First-principles data

A surface Ti atom (bonded to 5 O, and to Cl of the adsorbate; 0.7 Å below the adsorbate-free surface's top heavy atom) beside intact adsorbed AlMe2Cl on bare (101) surface of anatase TiO₂ (adsorbate coverage of 0.86 per nm²) was studied in r2SCAN ΔSCF on r2SCAN+rVV10 geometries (remark: its lab check passed, but had no case like this; its calibration, in a metal, may not carry over; less sure, as electrons probably drifted into a level that the hole pulls down; less sure for a transition metal in a compound), where its Ti 2p3/2 BE (vs. E_vac of the adsorbate-free surface, one-point calibration to experiment) equals 463.34 eV.